## Al3 Cl4 O4 V1 in Fmm2
rVV10 results
remark: without LO-TO splitting
maximum zone-center phonon frequency (no LO-TO splitting): 739 cm⁻¹

## Al1 Ru1 Ti1 in P-62m
PBEsol results
remark: without LO-TO splitting
maximum zone-center phonon frequency (no LO-TO splitting): 383 cm⁻¹

## ICl3 in P-1, at 2 GPa
rVV10 results
remark: without LO-TO splitting
maximum zone-center phonon frequency (no LO-TO splitting): 323 cm⁻¹

## Al1 Ir1 Mg1 Ti1 in F-43m
r2SCAN results
remark: without LO-TO splitting
maximum zone-center phonon frequency (no LO-TO splitting): 373 cm⁻¹

## Au2 Ga1 Sn1 Sr1 in Imm2
PBEsol results
remark: without LO-TO splitting
maximum zone-center phonon frequency (no LO-TO splitting): 215 cm⁻¹

## C6 Si5 Sn1 in C222
GFN1-xTB (tight binding) results
remark: without LO-TO splitting
maximum zone-center phonon frequency (no LO-TO splitting): 782 cm⁻¹

## Co1 Zn1 Zr1 in Cmcm, uniaxial strain ε = -1.6% along [001]
PBEsol results
remark: without LO-TO splitting
maximum zone-center phonon frequency (no LO-TO splitting): 268 cm⁻¹

## Pb3 Se1 Sn2 Te4 in R-3m, +1.6% (11-20) biaxial strain, out-of-plane dimension fixed
PBEsol results
remark: without LO-TO splitting
maximum zone-center phonon frequency (no LO-TO splitting): 130 cm⁻¹

## Al2 W1 Zn1 in I-4m2, at 5 GPa
PBEsol results
remark: without LO-TO splitting
maximum zone-center phonon frequency (no LO-TO splitting): 379 cm⁻¹

## N8 Sn5 Zr1 in R-3m
r2SCAN results
remark: without LO-TO splitting
maximum zone-center phonon frequency (no LO-TO splitting): 749 cm⁻¹

## α-GeTe in R3m, +1.5% shear strain between [0001] and [1-100]
PET-OMAD-S (machine-learned potential) results
remark: without LO-TO splitting
maximum zone-center phonon frequency (no LO-TO splitting): 108 cm⁻¹
experiment: unstrained GeTe (rhombohedral, R3m): highest zone-centre phonon 122 cm⁻¹ (A1 mode, Raman)

## Ba1 Ga1 Pd1 Zn2 in Imm2, at 2 GPa
PET-MAD-S 1.6 (machine-learned potential) results
remark: without LO-TO splitting
maximum zone-center phonon frequency (no LO-TO splitting): 203 cm⁻¹

## Cl4 K1 Rb2 Tl1 in P2/m, fixed Rb<sub>2</sub>KTlBr<sub>4</sub> cell
LDA results
remark: without LO-TO splitting
maximum zone-center phonon frequency (no LO-TO splitting): 136 cm⁻¹

## Bi<sub>2</sub>O<sub>2</sub>Te (bismuth oxytelluride) in I4/mmm
r2SCAN results
remark: without LO-TO splitting
maximum zone-center phonon frequency (no LO-TO splitting): 392 cm⁻¹

## Ag2 Cu3 Ta1 in P4mm, at 4 GPa
PET-MAD-S 1.6 (machine-learned potential) results
remark: without LO-TO splitting
maximum zone-center phonon frequency (no LO-TO splitting): 231 cm⁻¹

## As1 Cl1 Te1 in P6<sub>3</sub>mc, uniaxial ε_[1-100] = +2.4%, ε<sub>⊥</sub> = 0
PET-MAD-S 1.6+D3(BJ) (machine-learned potential) results
remark: without LO-TO splitting
maximum zone-center phonon frequency (no LO-TO splitting): 265 cm⁻¹

## Be1 Pb3 S4 in I-42m
HSE06 results
remark: without LO-TO splitting
maximum zone-center phonon frequency (no LO-TO splitting): 409 cm⁻¹

## Ba1 Ge1 Li2 O4 in I-42m
SevenNet-l3i5 (machine-learned potential) results
remark: without LO-TO splitting
maximum zone-center phonon frequency (no LO-TO splitting): 672 cm⁻¹

## MoPt2-type VPt2 in Immm
HSE06 results
remark: without LO-TO splitting
maximum zone-center phonon frequency (no LO-TO splitting): 240 cm⁻¹

## Nb1 Ru2 Ti1 in P4/mmm
r2SCAN results
remark: without LO-TO splitting
maximum zone-center phonon frequency (no LO-TO splitting): 257 cm⁻¹

## Fe3 Ge1 in Pm-3n
SevenNet-l3i5 (machine-learned potential) results
remark: without LO-TO splitting
maximum zone-center phonon frequency (no LO-TO splitting): 310 cm⁻¹

## Ca6 O8 Sn1 in Fm-3m, at 3 GPa
r2SCAN results
remark: without LO-TO splitting
maximum zone-center phonon frequency (no LO-TO splitting): 547 cm⁻¹

## Ge1 Si4 Sn1 in Imm2
r2SCAN results
remark: without LO-TO splitting
maximum zone-center phonon frequency (no LO-TO splitting): 465 cm⁻¹

## ScAl2CNO in R-3m, -1.5% uniaxial strain along [11-20]
r2SCAN results
remark: without LO-TO splitting
maximum zone-center phonon frequency (no LO-TO splitting): 771 cm⁻¹

## Hf2 O8 Sn1 V1 in Cmm2
r2SCAN results
remark: without LO-TO splitting
maximum zone-center phonon frequency (no LO-TO splitting): 800 cm⁻¹

## MoCl<sub>3</sub> (molybdenum trichloride) in R-3c
MACE-MPA-0 (machine-learned potential) results
remark: without LO-TO splitting
maximum zone-center phonon frequency (no LO-TO splitting): 289 cm⁻¹

## Ge1 Hf1 Ir1 in P-6m2
optB88-vdW results
remark: without LO-TO splitting
maximum zone-center phonon frequency (no LO-TO splitting): 233 cm⁻¹

## ottemannite (tin sesquisulfide) in Pnma
r2SCAN results
remark: without LO-TO splitting
maximum zone-center phonon frequency (no LO-TO splitting): 318 cm⁻¹

## In1 N1 Ti3 in Pm-3m, +2% (001) biaxial strain
PBEsol results
remark: without LO-TO splitting
maximum zone-center phonon frequency (no LO-TO splitting): 643 cm⁻¹

## Cr1 Rh2 in Cmcm
SevenNet-0 (machine-learned potential) results
remark: doubtful: it relaxed to a cell whose proportions differ from the given one's by over 8%; without LO-TO splitting
maximum zone-center phonon frequency (no LO-TO splitting): 250 cm⁻¹

## Si1 Sn1 in R-3m
GFN1-xTB (tight binding) results
remark: without LO-TO splitting
maximum zone-center phonon frequency (no LO-TO splitting): 357 cm⁻¹

## W3Ru5 in P-6m2
PET-OMAD-S (machine-learned potential) results
remark: without LO-TO splitting
maximum zone-center phonon frequency (no LO-TO splitting): 238 cm⁻¹